First-principles data

ScInGaTiO6 in R3 by hybrid DFT (HSE06) → formation energy -2.55 eV per atom
β-trilithium phosphate, -3% uniaxial strain along [100] by DFT (PBEsol) → energy relative to the unstrained cell 3.140 meV/atom, uniaxial stress, positive in tension -3.221 GPa
orthorhombic CoMnZn4 in #71 by DFT (PBEsol) → net magnetic moment 0.70 μB per atom
InGaAlTe3 in Cm by r2SCAN+D3(BJ) → lattice constant a 17.95 Å, lattice constant b 4.160 Å, lattice constant c 10.81 Å, density 5.053 g/cm³, mean distance to the nearest neighbour 2.619 Å, β of the conventional cell 104.6 °
cubic Cu7W in #225 by HSE12s (remark: without LO-TO splitting) → highest zone-center phonon frequency 233 cm⁻¹
cubic BaKP in #216 by hybrid DFT (HSE06) → formation energy -0.77 eV per atom
wadsleyite (magnesium orthosilicate) by HSE06+BSE → reflectance at 589 nm 7.233 %, refractive index at 589 nm 1.736 [measured: refractive index = 1.702 (β, polycrystal, at 589 nm, mean index, very fine-grained pseudo-isotropic sample)]
rhombohedral C3H12BN (trimethylamine borane) in #160 by LDA+SOC → calculated smallest direct gap 6.208 eV
GeSeTe, sheet, +0.5% biaxial strain in its plane by WC → density of states within about 0.2 eV of the Fermi level 0.503 states/eV per atom
tetragonal Ag2GeTe4Zn in #121 by DFT (PBEsol) → lowest optical phonon at the zone centre (negative if imaginary) 31.12 cm⁻¹
InGaSeTe in R3m by vdW-DF2 → formation energy -0.42 eV per atom
tetragonal Hf3NbO8 in #115, -2.25% biaxial strain in the (001) plane by MS2 → energy relative to the unstrained cell 22.77 meV/atom, mean in-plane stress, positive in tension -14.73 GPa
tetragonal AsNi9Os2 in #123 by PBEsol+DMFT → largest lasting moment of a d shell in the paramagnet 0.153 μB, largest instantaneous moment of a d shell 1.066 μB, mass enhancement of the quasiparticles 1.374
tetragonal CuIn5 in #123, -4.5% biaxial strain in the (100) plane, other dimensions held by DFT (r2SCAN) → calculated band gap 0.00 eV
orthorhombic As4HfNi8Zr in #65 by DFT (PBEsol) → volume 12.9 Å³ per atom
MgZrN2 in I41/amd by WC → calculated band gap 0.51 eV